First-principles data

When trigonal AgScS2 [No. 156] is calculated with r2SCAN-L, the electron band mass is 0.99 mₑ. We ran DFT-r2SCAN on tetragonal YInOSe2 [No. 129] (remark: doubtful) and found that its electron band mass is 0.23 mₑ. We ran DFT-r2SCAN on monoclinic TaAlSeCl4 [No. 5] and found that its electron band mass is 2.28 mₑ. When monoclinic Li2PbGeTe3Se [No. 8] is calculated with DFT-PBEsol, the electron band mass is 0.46 mₑ. We ran LMBJ on orthorhombic RbLi2Sb [No. 38] and found that its electron band mass is 0.32 mₑ. When tetragonal Ag2CuPS4 [No. 82] is calculated with DFT-HSE06, the electron band mass is 0.24 mₑ. When monoclinic BiAlTe3 [No. 11] is calculated with MVS, the electron band mass is 0.56 mₑ. We ran r2SCAN+D3(BJ) on monoclinic ordered In0.5Ga0.5I3 [No. 5] and found that its electron band mass is 0.92 mₑ. When hexagonal Mg2ZnBN3 [No. 194] is calculated with DFT-PBEsol, the electron band mass is 0.22 mₑ. We ran OFR2 on rhombohedral MgZn3S2Te2 [No. 160] and found that its electron band mass is 0.16 mₑ. When Ba2AuP [Fm-3m] is calculated with SOGGA11, the electron band mass is 0.15 mₑ. We ran HISS on orthorhombic Cu2HgSnS2Se2 [No. 42] and found that its electron band mass is 0.12 mₑ. When orthorhombic Mg2CdZnTeSe3 [No. 25] is calculated with DFT-r2SCAN, the electron band mass is 0.17 mₑ. When tetragonal Ga6AlSb7 [No. 119] is calculated with DFT-r2SCAN, the electron band mass is 0.03 mₑ. We ran DFT-PBEsol on tetragonal Cs2NiBr5 [No. 107] (remark: doubtful: the gap is so narrow that the bands may be inverted) and found that its electron band mass is 1.27 mₑ. When orthorhombic SrPb4SeS4 [No. 44] is calculated with GAM (remark: doubtful), the electron band mass is 0.44 mₑ. We ran DFT-PBEsol on tetragonal K2CdGeS4 [No. 82] and found that its electron band mass is 0.34 mₑ. We ran DFT-PBEsol on MgZrTiO5 [Cmc21] (remark: doubtful) and found that its electron band mass is 2.24 mₑ. We ran DFT-HSE06 on tetragonal ZnInGaS4 [No. 82] and found that its electron band mass is 0.22 mₑ. We ran DFT-HSE06 on monoclinic InGaBSb3 [No. 9] and found that its electron band mass is 0.25 mₑ. When monoclinic Bi3SbS4F4 [No. 6] is calculated with r2SCAN+D3(BJ), the electron band mass is 0.52 mₑ. We ran TASK on cubic Cs3AuO [No. 221] and found that its electron band mass is 0.48 mₑ. When trigonal LiIrSe2 [No. 164] is calculated with DFT-PBEsol, the electron band mass is 0.29 mₑ. When half-Heusler TiIrAs [F-43m] is calculated with DFT-PBEsol (remark: doubtful), the electron band mass is 0.25 mₑ. When rhombohedral BaB2PbO6 [No. 148] is calculated with WC, the electron band mass is 0.82 mₑ. When tetragonal MgCd2ZnSe4 [No. 111] is calculated with GLLB-SC, the electron band mass is 0.14 mₑ. We ran WC on monoclinic Rb2H2S [No. 15] and found that its electron band mass is 0.59 mₑ. We ran DFT-r2SCAN on InGa2Al2Sb5 [I-4m2] and found that its electron band mass is 0.06 mₑ. When ScRhZn2Cd2 [Imm2] is calculated with DFT-PBEsol (remark: doubtful: the gap is so narrow that the bands may be inverted), the electron band mass is 1.04 mₑ. When triclinic Cs2Ag2HfSeS3 [No. 1] is calculated with DFT-PBEsol, the electron band mass is 0.33 mₑ. We ran DFT-r2SCAN on triclinic CaBr2Cl2 [No. 2] (remark: doubtful) and found that its electron band mass is 1.21 mₑ. We ran DFT-r2SCAN on tetragonal CsNaHgS2 [No. 119] and found that its electron band mass is 0.24 mₑ.